Computed values

According to r2SCAN+rVV10, the reaction In* + 3 F* + 3 Hdmae(g) → In vacancy + In(dmae)3(g) + 3 HF(g) (dmae = 2-dimethylaminoethoxide) at a top In atom (originally bonded to 6 F) on (01$\bar{1}$2) surface of InF$_{3}$ (lateral cell area of 1.17 nm²) (remark: this method missed its lab check on which materials etch) has a total reaction energy per atom removed of 4.13 eV. According to PBE0-D3(BJ)/SMD//B3LYP-D4, the aqueous cleavage of the Ge-O bond of Ge(OH)3-OGe(OH)3 (a cluster model of GeO2) by HF2⁻ (no further explicit waters, etchant at 1 mol/L, associative path) (remark: this method missed its lab check; the vibrations don't confirm a saddle; with so few waters the separated reactants lie too high, so the etchant seems too reactive) has a ΔG$_{TS2}$ (Ge-O breaking + H transfer, T = 25 °C, relative to the free reactants) of 16.4 kJ/mol. According to HSE06 at r2SCAN's lattice, Al replacing Y complexed with N replacing O in bixbyite Y$_{2}$O$_{3}$ (charge +2, C1 symmetry, local vibrational mode: the 3rd highest of 5, shared by the defect's Al and N) (remark: its lab check passed, but had no case like this) has a harmonic vibrational frequency of 685 cm^-1. At the DD-r2SCAN level, interstitial Si in 3C-SiC (μ$_{tot}$(q = +3) = 1 μB, μ$_{tot}$(q = +2) = 2 μB) (remark: the spin is unsure; depends on the cell's size; from an extrapolated curve; such barriers missed their lab check, and real ones can be far lower) shows an electron capture barrier E$_{b}$ (classical, CCD, initial charge state q = +3) of 0.58 eV. At the RPBE on rescaled rev-vdW-DF2 geometries level, interstitial O in the subsurface of Ni/Si-terminated NiSi(010) (b < a < c setting, least strongly bound O of an adlayer of 5.2 nm⁻² (3/cell), others kept on the surface, lowest-energy subsurface site ≤ 2.15 Å deep) (remark: the same calculation in rev-vdW-DF2 missed its lab check on pure metals; a whole plane shifted sideways, so it may depend on the slab's size; metastable, as a structure with a displaced host atom lies lower) shows a relative energy (on-surface oxygen taken as zero) of 2.01 eV. According to r2SCAN+rVV10 with HSE06 band edges, Ir replacing Al in Al$_{4}$Sb$_{3}$As (space group P$\bar{4}$3m, cubic) (ordered alloy, under the most favorable growth conditions for the defect, Δμ_Ir = -1.59 eV and Δμ_Al = -0.48 eV relative to the elemental phases) (remark: not checked against measurements) has an E$_{f}$(q = +2, E$_{F}$ = E$_{VBM}$) of 2.81 eV, an E$_{f}$(q = -1, E$_{F}$ = E$_{VBM}$) of 4.62 eV, an E$_{f}$(q = -2, E$_{F}$ = E$_{VBM}$) of 6.16 eV and an E$_{f}$(q = -3, E$_{F}$ = E$_{VBM}$) of 8.39 eV. According to PBE0-D3(BJ)/SMD//B3LYP-D4 with 12 explicit outer waters, the binding of C$_{2}$H$_{2}$O$_{4}$ to aqueous [As(C$_{2}$O$_{4}$)(OH)$_{4}$]⁻, giving [As(C$_{2}$O$_{4}$)$_{2}$(OH)$_{2}$]⁻ with release of 2 H$_{2}$O (ligand, in any protonation state: oxalate) (remark: not checked against measurements, and ωB97M-V/SMD's mean absolute error on binding constants is 2.5 log units) has a log10 equilibrium constant (25 °C) of -0.5. At the HSE06 on r2SCAN geometries level, an O atom (bonded to 3 In at 2.06 to 2.13 Å) in amorphous indium zinc oxide with an atomic In:Zn ratio of 5:1 (pristine, quenched model 7) (remark: such values missed their lab check; a learned potential made the glass) shows a ¹⁷O quadrupole coupling constant (C_Q) of 5.22 MHz. According to PBEsol ΔSCF on r2SCAN+rVV10 geometries, a C atom (in CO; bonded to O, and to Ir of the surface) of reacted Co(CO)3(NO) (split into C2CoNO3 (on Ir) and CO (on Ir)) on bare Ir(111) (coverage 0.98 per nm²) (remark: its lab check passed, but had no case like this; other products may be lower) has a C 1s binding energy (referenced to the Fermi level, calibrated to one measured line) of 286.16 eV. According to optB88-vdW//rev-vdW-DF2, SiH2Cl2 adsorbed on Rh(100) (remark: the same calculation in rev-vdW-DF2 missed its lab check on binding energies; some starts fell apart, so it may be short-lived) has a harmonic free energy of adsorption at 10 Pa and 200 °C of 0.47 eV, a harmonic free energy of adsorption at 10 Pa and 300 °C of 0.70 eV and a harmonic free energy of adsorption at 10 Pa and 400 °C of 0.93 eV. At the PBEsol level, CaO (space group Fm$\bar{3}$m, cubic) (tensile loading in the [111] direction, uniaxial stress state) (remark: past the first instability in r2SCAN) shows a true tensile stress at 20% strain of 38.1 GPa, a true tensile stress at 22.5% strain of 41.6 GPa, a true tensile stress at 25% strain of 44.7 GPa, a true tensile stress at 27.5% strain of 47.2 GPa, a true tensile stress at 30% strain of 49.3 GPa and a true tensile stress at 32.5% strain of 51.0 GPa. At the r2SCAN level, interstitial hydrogen in amorphous SnO$_{2}$ (average over samples, Fermi energy at the conduction band bottom, with respect to ½H$_{2}$) (remark: a learned potential made the glass; not checked against measurements) shows a lowest defect formation energy over all sites, charge state +1 of -1.98 eV and a formation energy E$_{f}$ at the most favorable site for charge -1, with the -1 state restricted to the hydride of 0.83 eV. According to DD-r2SCAN, Zn on Al's site next to a vacancy of Al in wurtzite AlN (space group P63mc) (net spin 2 μB at charge 0 and 3 μB at charge -1) (remark: the spin is unsure; may be a broken-symmetry spin state; such values missed their lab check) has a vertical emission energy for radiative electron capture at charge state 0 of 3.92 eV, a Franck-Condon photoionization energy for electron release from charge -1 of 5.22 eV, a vertical optical emission energy, defect to valence band, charge -1 before capture of 1.42 eV and a vertical valence-band-to-defect transition energy, initial charge 0 of 2.72 eV. At the r2SCAN level, RuSi (space group Pm$\bar{3}$m, cubic) (sheared along [11$\bar{1}$] on (112), cell otherwise free to relax) shows a separation of the ruthenium–silicon neighbours most extended by the load when sheared to 0% strain of 2.523 Å, a separation of the ruthenium–silicon neighbours most extended by the load when sheared to 1.4% strain of 2.542 Å, a separation of the ruthenium–silicon neighbours most extended by the load when sheared to 3.5% strain of 2.572 Å, a separation of the ruthenium–silicon neighbours most extended by the load when sheared to 7% strain of 2.626 Å and a separation of the ruthenium–silicon neighbours most extended by the load when sheared to 10.5% strain of 2.686 Å. According to PBEsol ΔSCF on r2SCAN+rVV10 geometries, a surface W atom (bonded to O and 10 W, and to C of the adsorbate; 1.1 Å below the adsorbate-free surface's top heavy atom; one of 2 alike) beside reacted Mo(CO)6 (split into C5MoO5 (on O) and CO (on W)) on W(110), with half a layer of O in threefold hollows (2×1) (coverage 0.88 per nm²) (remark: its lab check passed, but had no case like this; other products may be lower) has a W 4f7/2 binding energy (referenced to the Fermi level, calibrated to one measured line) of 31.47 eV and a W 4f7/2 relative binding energy (substrate line set to zero) of 0.08 eV. At the r2SCAN level, interstitial H in amorphous In-W-Zn oxide (In:W:Zn = 3:1:2) (charge +1, as a hydroxyl whose O is bonded to In at 2.19 Å, In at 2.22 Å, In at 2.44 Å, with the next O 1.76 Å from H) (remark: a learned potential made the glass; this method's wavenumbers just missed their lab check) shows a harmonic wavenumber of the O–H stretching mode of 3354 cm^-1, an O–H bond distance of 0.984 Å and a Bader charge of the hydrogen atom of 0.61 e. According to PBEsol on HSE06 geometries, S replacing O complexed with a Zn vacancy defect in ZnO (charge +1, spin 1/2, about C1 symmetry, nucleus: Zn with 4 O at 1.94 to 1.98 Å, 3.57 Å from the atom with the most spin) has a local spin population from Voronoi analysis of 0.011 electrons. According to r2SCAN+rVV10, the reaction In-O + H2 → In-H + H-O of one molecule with one In-O bond in a-In$_{2}$O$_{3}$ (for one 2.13 Å bond chosen for a low-energy transition state, attacked In bonded to 5 O, leaving O bonded to 4 In at 102°, 112° and 141° to that bond) (remark: this method missed its lab check on reaction energies; a learned potential made the glass; other bonds change too; the search is unsure in glasses with a metal; reducing the cations instead may be far more favourable; includes a lasting rearrangement of the glass) has a change in Gibbs free energy on reaction at 1 bar per gaseous species and 25 °C of 0.87 eV, a change in Gibbs free energy on reaction at 1 bar per gaseous species and 400 °C of 1.37 eV and a change in Gibbs free energy on reaction at 1 bar per gaseous species and 900 °C of 2.04 eV. According to r2SCAN with half a core hole, an O atom (neighbours Ga at 1.88 Å (which has 4 O), Zn at 2.00 Å (4 O), Zn at 2.06 Å (4 O), In at 2.37 Å (7 O)) in amorphous phase of In-Ga-Zn-O with 1:2:1 cation stoichiometry (quenched, defect-free, sample ID 5, 1 eV broadening applied, energy calibrant: measured ZnO peak) (remark: not checked against measurements; a learned potential made the glass) has an O K-edge absorption intensity at the top of peak 1 of 2 (as a cross section) of 1.56 Mb and a peak absorption cross section at the oxygen K edge (2nd peak out of 2) of 0.48 Mb. At the B3LYP-D4/C-PCM with no outer waters level, aqueous [Zr(C2H3O3)(OH)(H2O)5]²⁺ (dodecahedral, singlet, ligand bound by 1 alcohol OH and 1 carboxyl O, protonated at coordinated alcohol O; ligand, in any protonation state: glycolate) shows a largest harmonic wavenumber of 3821 cm^-1. At the HSE06 level, N replacing O complexed with an Al vacancy defect in theta-Al$_{2}$O$_{3}$ (charge -2, spin 1, on the Al site with 4 O at a mean 1.77 Å and the O site with 3 Al at a mean 1.83 Å, about Cs symmetry, nucleus: Al with 4 O at 1.75 to 1.81 Å, 4.05 Å from the atom with the most spin) (remark: the isotropic part lacks core polarization) shows a smallest-magnitude principal component of A(²⁷Al) of 4.30 MHz, an aluminum-27 A-tensor principal value ranked second by magnitude of 4.55 MHz and a largest-magnitude principal value of the ²⁷Al hyperfine tensor of 6.68 MHz. At the HSE06 on r2SCAN geometries level, an O atom (bonded to 1 Ga and 2 Zn at 1.82 to 2.00 Å) in amorphous gallium zinc oxide with an atomic Ga:Zn ratio of 2:1 (pristine, quenched model 7) (remark: such values missed their lab check; a learned potential made the glass) shows a ¹⁷O quadrupole coupling constant (C_Q) of -3.82 MHz. At the r2SCAN molecular dynamics level, the recoil ejection of NH3 from the surface of initially bare TiN(100), then modified (added H: 8.4 per nm²) (kick along the outward normal to the group NH3 as a whole, which has 1 N-Ti bond to the surface and whose N lies 0.65 Å below the highest atom, 0.71 nm² cell at 0 K, one trajectory after a recoil of 1.492 eV) (remark: may be off, as the trajectory didn't conserve energy well) shows an outward normal displacement Δz of NH$_{3}$ at 13.3 fs of 0.51 Å, an outward normal displacement Δz of NH$_{3}$ at 29.8 fs of 1.01 Å, an outward normal displacement Δz of NH$_{3}$ at 52.3 fs of 1.52 Å, an outward normal displacement Δz of NH$_{3}$ at 79.3 fs of 2.00 Å and an outward normal displacement Δz of NH$_{3}$ at 112.3 fs of 2.52 Å. At the HSE06 level, Li replacing Mg complexed with Li replacing Mg in MgO (charge -1, spin 1/2, about C2v symmetry, nucleus: O with 4 Mg at 2.09 to 2.13 Å and 2 Li at 2.33 to 2.34 Å, with the most spin) (remark: HSE06, which gave the structure, may spread the hole too far) shows a smallest-magnitude principal value of the ¹⁷O hyperfine tensor of 70.8 MHz, a ¹⁷O principal hyperfine coupling constant (middle by magnitude) of 70.9 MHz, a ¹⁷O A-tensor eigenvalue of largest magnitude of -257 MHz and a core spin-polarisation contribution to A$_{iso}$(¹⁷O) of 91.9 MHz. At the HSE06 on r2SCAN geometries level, an O atom (bonded to 4 Zn; 3.06 Å from the defect) (the higher in coupling of 2 such) at an O vacancy holding one H (charge -1; as H on metal; the missing O was bonded to 2 In and 2 Zn; nearest metals Zn at 1.8 Å, Zn at 2.0 Å, In at 2.3 Å, In at 2.7 Å and Zn at 3.4 Å) in amorphous indium zinc oxide with an atomic In:Zn ratio of 1:5 (remark: such values missed their lab check; a learned potential made the glass; it may ionize in a larger cell; metals trap two of the electrons, and in HSE06 such forms are almost never as stable as charge +1) shows a ¹⁷O quadrupole coupling constant (C_Q) of -0.64 MHz. According to rev-vdW-DF2, ZrBr$_{2}$* on Al-terminated D0₂₃ (tI16) ZrAl$_{3}$(110) has a net atoms-in-molecules (AIM) charge of the adsorbate of -0.05 e, a work function shift on adsorption at 1 adsorbate per 1.47 nm² of 0.26 eV and a harmonic ν$_{max}$ of the adsorbate of 247 cm^-1. According to LAK on r2SCAN geometries, Mg-doped GaAlAs$_{2}$ (P-4m2, 3.12% of Al sites substituted, 3.4×10²⁰ cm⁻³) (chemically ordered alloy, periodic neutral impurities, r2SCAN lattice of the undoped host, spin-orbit coupling neglected) (remark: the same calculation in HSE06 missed its lab check) has an optical (conductivity) effective mass of holes in the c direction (undoped host, RBA, same carrier density) of 0.482 mₑ and a m*$_{opt}$ ⊥ c (rigid-band model of the undoped host at the same hole density) of 0.484 mₑ. At the PBE0-D3(BJ)/SMD//B3LYP-D4 level, the aqueous oxidation of the Ge-Ge bond of Ge(OGeH3)3-GeH3 (a cluster model of germanium under its native oxide) by H2O2 (3 additional explicit water molecules, 1 M etchant, stepwise oxidation) (remark: this method missed its lab check; ωB97M-V's barriers for Ge and SiGe are far above those from measured etch rates) shows an overall free-energy barrier ΔG‡ (25 °C, largest climb from the reactants or any earlier minimum) of 108.9 kJ/mol and a log10 of the reaction rate per bond in 1/s from the Eyring equation at 25 °C with 1 M etchant of -6.3. According to r2SCAN+rVV10, a shorted capacitor of wurtzite AlN (0001) between Pt(111) electrodes (8 cation planes thick, fcc Pt strained to fit the film, abrupt single-domain model, with 2/3 N added for each outermost cation at its top interface, polarized away from the top interface) (remark: not checked against measurements) has an avg. out-of-plane polar cation–anion offset (bulk) of 0.59 Å. According to optB88-vdW//rev-vdW-DF2, Al(CH3)Cl2 adsorbed on Co(0001) (remark: the same calculation in rev-vdW-DF2 missed its lab check; a bond is so stretched that an adsorbate may be little more than its pieces; some starts fell apart, so it may be short-lived) has an adsorption energy (negative values indicate binding) of -1.79 eV and an E$_{f}$ (vs. Al(s), CH$_{4}$(g), HCl(g), H$_{2}$(g)) of -3.57 eV. At the collision-limit rate theory on CCSD(T)//ωB97X-D3(BJ) level, the gas-phase oxidative addition CoCp(CO) + GeH4 → CoH(GeH3)Cp(CO) (remark: the same calculation in ωB97M-V missed its lab check on rates; no saddle was found, and the real rate may be far lower; needs a change of spin, so may be far slower; may be far slower at low pressure) shows a base-10 logarithm of an upper bound to the singlet-path bimolecular rate constant in cm³ molecule⁻¹ s⁻¹ at 100 °C in the high-pressure limit of -9.5, a base-10 logarithm of an upper bound to the singlet-path bimolecular rate constant in cm³ molecule⁻¹ s⁻¹ at 200 °C in the high-pressure limit of -9.5, a base-10 logarithm of an upper bound to the singlet-path bimolecular rate constant in cm³ molecule⁻¹ s⁻¹ at 300 °C in the high-pressure limit of -9.4 and a base-10 logarithm of an upper bound to the singlet-path bimolecular rate constant in cm³ molecule⁻¹ s⁻¹ at 400 °C in the high-pressure limit of -9.4. According to r2SCAN molecular dynamics, one impact of a neutral 50 eV Ar atom on clean (100) surface of Si$_{0.5}$Ge$_{0.5}$ with a p(2×2) arrangement of buckled dimers (incident at 90° to the surface plane, undeflected path 0.80 and 1.81 Å from Ge atoms at the top and 1.5 Å below it, respectively, target temperature 0 K, depth increasing inward from the highest host atom) (remark: one trajectory, not a mean) has a projectile depth at 24.1 fs of -0.66 Å, a projectile depth at 30.4 fs of -0.35 Å, a projectile depth at 42.5 fs of 0.15 Å, a projectile depth at 75.5 fs of 0.70 Å, a projectile depth at 198.7 fs of -0.75 Å and a projectile depth at 276.7 fs of -1.86 Å.